Calculated properties

At the scalar-relativistic Hartree-Fock level, an isolated pair of neutral B and Cl atoms (lowest electronic state found, head-on collision, by centre-of-mass energy) (remark: not checked against measurements) shows a turning-point distance for a collision energy of 1 eV of 1.289 Å, a turning-point distance for a collision energy of 3 eV of 1.236 Å, a turning-point distance for a collision energy of 10 eV of 1.119 Å, a turning-point distance for a collision energy of 30 eV of 0.953 Å, a turning-point distance for a collision energy of 100 eV of 0.709 Å and a turning-point distance for a collision energy of 300 eV of 0.4715 Å.